H–Si(100)(2×1) with one Si–H bond per dimer atom, S atom (in F4S, which has no bond to the surface; bonded to 4 F) of reacted SF6 (split into F4S (with no bond to the surface) and 2 × F (on Si)), coverage 0.85 per nm² by r2SCAN ΔSCF on r2SCAN+rVV10 geometries (remark: not checked against measurements; other products may be lower) -> S 2p3/2 BE shift, initial-state part (reference: S bonded to 6 F in gas-phase SF₆) -3.45 eV
amorphous Al₂O₃ bearing 7.2 OH groups per square nanometer, S atom (bonded to O of the surface; accepting 2 H bonds from O) of adsorbed atomic S, coverage 0.90 per nm² by r2SCAN ΔSCF on r2SCAN+rVV10 geometries (remark: not checked against measurements; one small patch, and a learned potential made the glass; the surface is metastable, as it has a lower form; at best metastable, as a reacted form is lower) -> S 2p3/2 BE shift, initial-state part (reference: S bonded to 2 H in gas-phase H₂S) -0.75 eV